HSE06-D3(BJ)//r2SCAN+rVV10 predicts that the etch step (*O)Si(OH)3 + H2O(g) + H2O(g) → *OH + H2O(g) + Si(OH)4(g) (H2O breaking the last Si-O back bond, with a second H2O as the proton's relay; once the site has reacted with 2 H2O) on a-SiO2 (1.4 free OH nm⁻²) (at the Si that starts bonded to O at 1.62, O at 1.63, O at 1.63 and O at 1.64 Å, whose 1.64 Å bond breaks, 1.45 nm² cell) (remark: not checked against measurements; one patch of a glass that a learned potential made; one site of one small amorphous model; the surface is metastable, as it has a lower form) has a ΔE_ads of the co-adsorbed reactant pair (negative if favorable) of -2.25 eV, an overall reaction energy (isolated reactants to isolated products) of 0.93 eV, a reaction energy from separated reactants to separated products at the most favorable site found of 0.79 eV, a final-state energy relative to the separated reactants (products still adsorbed) of -0.74 eV and an energy required to desorb both gaseous products of 1.67 eV.
r2SCAN molecular dynamics gives the recoil ejection of O from the surface of fluorinated α-Al2O3(0001) (15.3 bridging F nm⁻²) (kick 25° from the outward normal at a random open azimuth to the O atom, which has 4 O-Al bonds to the surface and lies 2.07 Å below the highest atom, 1.37 nm² cell at 0 K, one trajectory after a recoil of 20.51 eV) a change in potential energy ΔU at t = 4.08 fs of 2.59 eV, a change in potential energy ΔU at t = 8.01 fs of 7.79 eV, a change in potential energy ΔU at t = 14.11 fs of 11.65 eV, a change in potential energy ΔU at t = 23.73 fs of 12.83 eV, a change in potential energy ΔU at t = 37.56 fs of 16.10 eV and a change in potential energy ΔU at t = 51.92 fs of 16.03 eV.
r²SCAN predicts that Si on Hf's site next to W on Hf's site in monoclinic HfO2 (P21/c) (net spin 0 μB at charge +2 and 1 μB at charge +1) (remark: the host also self-traps holes; such energies were too low in their lab check) has a vertical transition energy for radiative hole capture, initial charge state +1 of 1.73 eV and a vertical excitation energy from the VBM to the defect level, initial charge state +2 of 3.40 eV.